Calculated properties

| crystal | space group | functional | remark | formation energy per atom [eV/atom] | experiment |
|---|---|---|---|---|---|
| C18H4F4N4Se4 | P-1 | r2SCAN+D4 | - | -0.09 | - |
| ThCr2Ge2 | I4/mmm | optB86b-vdW | doubtful: it includes the strain energy of another functional's geometry | -0.35 | - |
| Sr3ZnTaNbO9 | P3m1 | DFT-LDA | doubtful: it includes the strain energy of another functional's geometry | -3.14 | - |
| LaBi2O4I | P4/mmm | GGA-PBEsol | - | -2.02 | - |
| Sc6Zn5In | Cmmm | GGA-PBEsol | - | -0.40 | - |
| YBrClI | P-1 | MS1 | doubtful: it includes the strain energy of another functional's geometry | -1.98 | - |
| Sn2Ge5Se7 | R-3m | r²SCAN | - | -0.21 | - |
| Pd4Ag2ZnHg | P4/mmm | r2SCAN+SOC | - | -0.26 | - |
| NiCuF6 | R-3 | DFT-LDA | doubtful: it includes the strain energy of another functional's geometry | -1.65 | - |
| T1-phase NaNbO3 | Cmcm | WC | doubtful: it includes the strain energy of another functional's geometry | -2.58 | NaNbO3 (Pbcm): formation enthalpy = -2.7277 eV/atom (298 K) |
| Ge3Bi2Te6 | R-3m | r²SCAN | doubtful: it includes the strain energy of another functional's geometry | -0.12 | formation enthalpy = -234 kJ/mol |
| TaIr | Pnma | r2SCAN+rVV10 | - | -0.62 | - |
| Co2Cu2Ni3 | Cm | SevenNet-l3i5 (machine-learned potential) | - | 0.05 | - |
| CeSb5 | C2/m | HSE | doubtful: it includes the strain energy of another functional's geometry | -0.27 | - |
| Sc3Pd2Cu | P-3m1 | r²SCAN | - | -0.72 | - |
| YPt2B2 | Fddd | GGA-PBEsol | - | -0.61 | - |
| Hf3Rh2CoAl3 | P-62m | MS-B86bl | - | -0.77 | - |
| InGa3AsSb3 | Amm2 | PBEsol+D3(BJ) | doubtful: it includes the strain energy of another functional's geometry | -0.08 | - |
| Sc5Ir6Al | Immm | N12 | - | -0.96 | - |
| ReFe6Ge6 | P6/mmm | SOGGA | doubtful: it includes the strain energy of another functional's geometry | -0.09 | - |
| Ca4ZnCu5Ga2 | Amm2 | r2SCAN+D3(BJ) | doubtful: it includes the strain energy of another functional's geometry | -0.26 | - |
| Co2Ir | I4/mcm | HSE | doubtful: it includes the strain energy of another functional's geometry | 0.29 | - |
| BeMg3S2Se2 | R3m | r²SCAN | - | -1.33 | - |
| V5In4 | I4/mmm | PET-OMat-S (machine-learned potential) | - | 0.26 | - |